First-principles data

Task: estimate the DFT-r2SCAN result for Sr<sub>2</sub>IrPtGa<sub>4</sub> (Amm2, no. 38) (+1.5% biaxial strain in the (001) plane, other dimensions held).
Answer: ⟨d<sub>NN</sub>⟩ 2.705 Å, shortest Ir nearest-neighbour distance 2.570 Å and longest Ir bond length in the first coordination shell 2.581 Å

Q: What does DFT-r2SCAN give for tetragonal MoB (+3% uniaxial strain along [001], other dimensions held)?
A: The ⟨d<sub>NN</sub>⟩ is 2.096 Å, the shortest B nearest-neighbour distance is 1.872 Å and the longest B bond length in the first coordination shell is 1.872 Å.

Q: What does DFT-HSE06 give for Cd4Zn4Se7Te (Pmm2) (+3% shear strain between [001] and [100])?
A: The ⟨d<sub>NN</sub>⟩ is 2.533 Å, the shortest Te nearest-neighbour distance is 2.604 Å and the longest Te bond length in the first coordination shell is 2.781 Å.

Task: estimate the DFT-PBEsol result for Au2Mo2O7 (P-1) (remark: doubtful).
Answer: ⟨d<sub>NN</sub>⟩ 1.838 Å, lattice parameter b 7.109 Å and unit-cell parameter c 8.468 Å

Q: What does r²SCAN+D3(BJ) give for PtTe (R-3m) (+1.5% shear strain between [11-20] and [1-100])?
A: The ⟨d<sub>NN</sub>⟩ is 2.595 Å, the shortest Te nearest-neighbour distance is 2.595 Å and the longest Te bond length in the first coordination shell is 2.598 Å.

Q: What does DFT-PBEsol give for Hf<sub>5</sub>NbAl<sub>2</sub>C<sub>4</sub> (P3m1, no. 156) (on the lattice of Ti5NbAl2C4)?
A: The ⟨d<sub>NN</sub>⟩ is 2.243 Å and the average distance from the Hf site to its first coordination shell is 2.182 Å.

Q: What does DFT-PBEsol give for Sc2Fe3Ir (R-3m) (spins up-up-down)?
A: The ⟨d<sub>NN</sub>⟩ is 2.580 Å.

Q: What does DFT-r2SCAN give for Ba2Nb3O8 (C2/m) (on the lattice of Ba2Ir3O8)?
A: The ⟨d<sub>NN</sub>⟩ is 2.112 Å and the mean Nb-site bond distance (CN = 6) is 2.073 Å.